Calculated properties

Q: What does PBEsol give for KSrRhH6 [F-43m]?
A: The frequency of the lowest Γ-point optical mode (negative values denote imaginary frequencies) is 119.8 cm⁻¹.

Q: What does vdW-DF3-opt2 give for V6Te3Se [Amm2]?
A: The DOS within ~0.4 eV of E_F is 0.750 states/eV per atom.